Simulation summary

Crystal & System & Method & Remark & net energy change after the Xe impact: relaxed slab with the Xe plus whatever left it at rest, minus pristine slab plus free Xe [eV] \\
\hline
Si(100)-(2×1), with one Cl on each dimer atom & one impact of a neutral 25 eV Xe atom, incident along the normal, on a line that passes 1.91 Å from Si 1.2 Å below the top and 0.14 Å from Si 2.5 Å below the top, slab at 0 K & RPBE on r²SCAN geometries & not checked against measurements; not converged with the k-mesh; a longer run might end differently; one trajectory, not a mean & 8.19 \\